α-quartz SiO2(0001) with 9.7 geminal silanols per nm², ordered monolayer of the aminosilane C8H21NSi (O-H* + R-SiMe2(NMe2) → O-SiMe2R* + HNMe2, R = butyl), 2.44 molecules per nm², 2 per cell | optB88-vdW on rev-vdW-DF2 geometries (remark: not checked against measurements) | energy of reaction per attached molecule starting from the unfunctionalised substrate and the gas (negative if downhill) -1.06 eV
hydroxylated (001) surface of anatase TiO₂ with 4.7 terminal OH groups per nm², surface Ti atom (bonded to 6 O; 1.5 Å below the adsorbate-free surface's top heavy atom) beside reacted MoF6 (split into F5MoO (with O from the slab, on Ti) and F (on Ti)), θ = 0.78 nm⁻² | r²SCAN+rVV10 (remark: the real surface's full reconstruction is left out; other products may be lower) | min. Ti-O bond distance 1.82 angstrom | longest Ti–O bond length 2.12 angstrom